First-principles data

We ran VASP (PBEsol, Makov-Payne) on 4-fold coordinated vacancy with a neighboring Sc atom in HfO<sub>2</sub> at a relative chemical potential Δμ(O) of −1 eV (remark: Fermi level 2 eV below the conduction edge) and found that its energy of formation is 3.42 eV.